Calculated properties

formula; space group; case; method; volume [Å³/atom]
tetragonal Sr₂H₂ClBr; P4mm, No. 99; at 12 GPa; PET-OMAD-S (machine-learned potential); 16.2